DFT results

Within r²SCAN, a Ga atom (bonded to 4 O; 3.64 Å from the defect) at an O vacancy (charge +2; the missing O was bonded to 2 Ga and 1 Zn; nearest metals Zn at 1.7 Å, Ga at 2.6 Å, Ga at 2.8 Å, Ga at 3.6 Å and Ga at 3.7 Å) in amorphous InGaZnO₄ with a low mass density of 5.24 g cm⁻³ (remark: not checked against measurements; a learned potential made the glass; includes a lasting rearrangement of the glass; without the cell's charged background, about 0.2 eV higher per unit of positive charge; with the core hole its sign may differ) is found to have a Ga 1s binding energy shift in the initial-state approximation, relative to the Ga mean in the pristine film of -0.07 eV and a change in the atom's initial-state Ga 1s binding energy on introducing the defect of 0.00 eV.

A Ga atom (with a share of the trapped electrons; neighbours O at 1.86, 1.92 and 1.96 Å; nearest metal Ga at 2.49 Å; 1.59 Å from the defect) at an O vacancy (charge 0; the missing O was bonded to 3 Ga; nearest metals Ga at 1.6 Å, Ga at 1.6 Å, Ga at 1.9 Å, Ga at 3.4 Å and Ga at 3.5 Å) in a-Ga₂O₃ was studied in r²SCAN (remark: not checked against measurements; a learned potential made the glass; with the core hole its sign may differ), where its Ga 1s binding energy shift in the initial-state approximation, relative to the Ga mean in the pristine film equals 0.41 eV and its change in the atom's initial-state Ga 1s binding energy on introducing the defect equals 0.14 eV.

A Ga atom (bonded to 4 O; 3.67 Å from the defect) at interstitial H (charge +1; as a hydroxyl; nearest metals In at 2.7 Å, In at 2.7 Å, Ga at 2.8 Å, In at 2.8 Å and In at 2.9 Å) in amorphous In-Ga oxide (In:Ga = 1:1) was studied in r²SCAN (remark: not checked against measurements; a learned potential made the glass; includes a lasting rearrangement of the glass; without the cell's charged background, about 0.2 eV higher per unit of positive charge; with the core hole its sign may differ), where its Ga 1s binding energy shift in the initial-state approximation, relative to the Ga mean in the pristine film equals -0.35 eV and its change in the atom's initial-state Ga 1s binding energy on introducing the defect equals -0.12 eV.